Calculated properties

TiCu2, (10-10) film, about 7 Å thick, with Ir for the outermost Cu / LDA / WF: 5.34 eV
NbCoP (010) in Pnma, film thickness 5.4 Å / vdW-DF-cx / WF: 4.16 eV
Hf2MoPd (110) in P4/mmm, film thickness 9.3 Å / HSE06 / WF: 4.15 eV
Hf2PtSe3Te3, neutral Hf vacancy (next to 3 Se and 3 Te) in a sheet, 27-atom supercell / WC (remark: doubtful) / WF: 5.49 eV
BaPb3 (0001) in R-3m, film thickness 22.6 Å / LDA / WF: 3.34 eV
V2W (10-10) in P6_3/mmc, film thickness 12.7 Å / OFR2 / WF: 4.49 eV
MgYAu2 (10-10) in P6_3/mmc, film thickness 8.0 Å / PBEsol / WF: 3.88 eV
BaMg5Ga2 in Immm, (010) surface, 12.2 Å film / PBEsol / WF: 3.27 eV
ScPtNiSn in F-43m, (110) surface, 4.5 Å film / SOGGA / WF: 3.85 eV
Zr4FeGa (110) in P4/mcc, film thickness 13.7 Å / N12 / WF: 2.88 eV
Ni2Sn (10-10) in P6_3/mmc, film thickness 11.0 Å / SOGGA / WF: 4.66 eV
LaNiCuGa (11-20) in R3m, film thickness 10.5 Å / LDA / WF: 3.76 eV